DFT results

HfTa2MoC3(11-20) (space group R3m) (7.8 Å thick film) was studied in r²SCAN, where its work function φ equals 3.86 eV.
Within HSE, Hf4AuC2P(11-20) (space group P-6m2) (6.6 Å thick film) is found to have a D(E) averaged from about 0.2 eV below to about 0.2 eV above EF of 0.398 states/eV per atom.